Computed values

## Sr2PtO4 in #65
MACE-MPA-0 (machine-learned potential) results
shear modulus (Hill average): 37.06 GPa
Young's modulus (Hill average): 96.84 GPa
Poisson's ratio (Hill average): 0.307
longitudinal speed of sound in a polycrystal: 4.685 km/s
transverse speed of sound in a polycrystal: 2.474 km/s
elastic Debye temperature: 320.1 K

## SrMg2AlGe in I4mm
PET-MAD-S 1.6 (machine-learned potential) results
shear modulus (Hill average): 31.17 GPa
Young's modulus (Hill average): 75.15 GPa
elastic constant C11: 72.75 GPa
elastic constant C12: 22.13 GPa
elastic constant C13: 27.77 GPa
elastic constant C33: 83.93 GPa

## SrO4 in C2/c
SevenNet-l3i5 (machine-learned potential) results
shear modulus (Hill average): 21.29 GPa
Young's modulus (Hill average): 56.32 GPa
Poisson's ratio (Hill average): 0.323
longitudinal speed of sound in a polycrystal: 4.552 km/s
transverse speed of sound in a polycrystal: 2.329 km/s
elastic Debye temperature: 331.8 K

## Y2MnCu4As3 in #115
SevenNet-l3i5 (machine-learned potential) results
shear modulus (Hill average): 28.68 GPa
Young's modulus (Hill average): 78.24 GPa
elastic constant C11: 135.2 GPa
elastic constant C12: 68.51 GPa
elastic constant C13: 77.42 GPa
elastic constant C33: 149.1 GPa

## InGaSeTe in #187
MACE-MPA-0+D3(BJ) (machine-learned potential) results
shear modulus (Hill average): 15.17 GPa
Young's modulus (Hill average): 38.32 GPa
elastic constant C11: 53.79 GPa
elastic constant C12: 21.23 GPa
elastic constant C13: 13.09 GPa
elastic constant C33: 43.34 GPa

## Ag3In4 in #166
PET-OMAD-S (machine-learned potential) results
shear modulus (Hill average): 9.10 GPa
Young's modulus (Hill average): 26.00 GPa
elastic constant C11: 68.43 GPa
elastic constant C12: 51.96 GPa
elastic constant C13: 57.48 GPa
elastic constant C33: 91.02 GPa

## Zr4C2AsO in #166
SevenNet-l3i5 (machine-learned potential) results
shear modulus (Hill average): 67.36 GPa
Young's modulus (Hill average): 180.8 GPa
elastic constant C11: 289.4 GPa
elastic constant C12: 139.4 GPa
elastic constant C13: 150.3 GPa
elastic constant C33: 259.8 GPa

## V3Cr3Ge2 in R32
PET-OMat-S (machine-learned potential) results
shear modulus (Hill average): 107.1 GPa
Young's modulus (Hill average): 273.3 GPa
elastic constant C11: 345.5 GPa
elastic constant C12: 132.1 GPa
elastic constant C13: 130.6 GPa
elastic constant C33: 348.2 GPa

## Ba2ZnWO6 in Fm-3m
SevenNet-l3i5 (machine-learned potential) results
shear modulus (Hill average): 44.36 GPa
Young's modulus (Hill average): 118.8 GPa
elastic constant C11: 151.5 GPa
elastic constant C12: 107.9 GPa
elastic constant C44: 71.05 GPa
Poisson's ratio (Hill average): 0.338

## MnCu4Cd5 in #123
PET-OMat-S (machine-learned potential) results
shear modulus (Hill average): 23.88 GPa
Young's modulus (Hill average): 65.23 GPa
elastic constant C11: 94.07 GPa
elastic constant C12: 69.50 GPa
elastic constant C13: 78.76 GPa
elastic constant C33: 85.32 GPa

## Cd3Hg4STe6 in R3m
PET-OMAD-S (machine-learned potential) results
shear modulus (Hill average): 12.37 GPa
Young's modulus (Hill average): 33.78 GPa
elastic constant C11: 63.01 GPa
elastic constant C12: 33.92 GPa
elastic constant C13: 28.69 GPa
elastic constant C33: 69.52 GPa

## KCuIn2Se4 in #121
MACE-MPA-0 (machine-learned potential) results
shear modulus (Hill average): 6.41 GPa
Young's modulus (Hill average): 18.17 GPa
elastic constant C11: 45.15 GPa
elastic constant C12: 33.77 GPa
elastic constant C13: 32.37 GPa
elastic constant C33: 43.16 GPa

## VMnFeSn in #216
MACE-MPA-0 (machine-learned potential) results
shear modulus (Hill average): 56.25 GPa
Young's modulus (Hill average): 150.0 GPa
elastic constant C11: 194.5 GPa
elastic constant C12: 128.2 GPa
elastic constant C44: 80.13 GPa
Poisson's ratio (Hill average): 0.334

## RbTlLi2Cd2Te4 in C222
PBEsol results
shear modulus (Hill average): 9.87 GPa
Young's modulus (Hill average): 26.03 GPa
Poisson's ratio (Hill average): 0.318
longitudinal speed of sound in a polycrystal: 2.528 km/s
transverse speed of sound in a polycrystal: 1.306 km/s

## ScRh4In3 in #166
MACE-MPA-0 (machine-learned potential) results
shear modulus (Hill average): 51.07 GPa
Young's modulus (Hill average): 136.8 GPa
elastic constant C11: 230.9 GPa
elastic constant C12: 104.6 GPa
elastic constant C13: 88.29 GPa
elastic constant C33: 253.7 GPa

## MoCoPt2 in P4/mmm
EAM (force field) results
shear modulus (Hill average): 62.89 GPa
Young's modulus (Hill average): 172.8 GPa
elastic constant C11: 259.4 GPa
elastic constant C12: 205.2 GPa
elastic constant C13: 206.8 GPa
elastic constant C33: 297.1 GPa

## Ca2PbBr6 in P-31m
vdW-DF3-opt2 results
shear modulus (Hill average): 8.25 GPa
Young's modulus (Hill average): 21.15 GPa
elastic constant C11: 37.92 GPa
elastic constant C12: 11.18 GPa
elastic constant C13: 9.30 GPa

## CuBiTe2 in #122
SevenNet-0 (machine-learned potential) results
shear modulus (Hill average): 3.93 GPa
Young's modulus (Hill average): 11.41 GPa
elastic constant C11: 46.09 GPa
elastic constant C12: 38.97 GPa
elastic constant C13: 34.75 GPa
elastic constant C33: 39.19 GPa

## CrRu3 in #59
MACE-MPA-0 (machine-learned potential) results
shear modulus (Hill average): 162.2 GPa
Young's modulus (Hill average): 412.0 GPa
Poisson's ratio (Hill average): 0.270
longitudinal speed of sound in a polycrystal: 6.863 km/s
transverse speed of sound in a polycrystal: 3.854 km/s
elastic Debye temperature: 536.3 K

## CTe2 (carbon ditelluride) in #205
HSE06+D3 results
shear modulus (Hill average): 1.85 GPa
Young's modulus (Hill average): 4.69 GPa
elastic constant C11: 5.02 GPa
elastic constant C12: 2.46 GPa
elastic constant C44: 2.38 GPa
Poisson's ratio (Hill average): 0.264

## MgNiC2O6 in #148
PBEsol results
shear modulus (Hill average): 70.45 GPa
Young's modulus (Hill average): 178.5 GPa
elastic constant C11: 279.8 GPa
elastic constant C12: 91.60 GPa
elastic constant C13: 73.90 GPa
elastic constant C33: 159.4 GPa

## Ti2Ag3 in #63
EAM (force field) results
shear modulus (Hill average): 32.33 GPa
Young's modulus (Hill average): 88.49 GPa
Poisson's ratio (Hill average): 0.369
longitudinal speed of sound in a polycrystal: 4.432 km/s
transverse speed of sound in a polycrystal: 2.022 km/s
elastic Debye temperature: 260.8 K

## ZrTa4Mo in #38
MACE-MPA-0 (machine-learned potential) results
shear modulus (Hill average): 34.99 GPa
Young's modulus (Hill average): 98.32 GPa
Poisson's ratio (Hill average): 0.405
longitudinal speed of sound in a polycrystal: 3.994 km/s
transverse speed of sound in a polycrystal: 1.596 km/s
elastic Debye temperature: 204.1 K

## La2InGaC2O2 in P3m1
SevenNet-0+D3(BJ) (machine-learned potential) results
shear modulus (Hill average): 38.63 GPa
Young's modulus (Hill average): 104.6 GPa
elastic constant C11: 181.0 GPa
elastic constant C12: 97.01 GPa
elastic constant C13: 90.88 GPa
elastic constant C33: 156.7 GPa